Computed values

| compound | space group | theory | result | measured |
|---|---|---|---|---|
| C15 HfV2 | Fd-3m | rev-vdW-DF2 | local spin moment on V 0.00 μB | - |
| VCo3 | P63/mmc | HSEsol | local spin moment on V 2.14 μB; local spin moment on Co 1.95 μB | - |
| vanadium(III) oxychloride (VOCl) | Pmmn, #59 | HSEsol | local spin moment on V 1.50 μB | ordered moment = 1.48 μB (orthorhombic, for V, 4 K) |
| A15 trivanadium silicide | Pm-3n, #223 | RPBE | local spin moment on V 0.00 μB | - |
| AlV4S8 | F-43m, #216 | r²SCAN0 | local spin moment on V 1.73 μB | - |
| Sr2(VO)3(SeO3)5 | Pnma, #62 | PBEsol | local spin moment on V 0.64 μB | - |
| MoPt2-type VPt2 | - | r²SCAN+rVV10 | local spin moment on V 1.02 μB | - |
| rock-salt vanadium nitride | Fm-3m, #225 | r²SCAN+D3 | local spin moment on V 1.02 μB | - |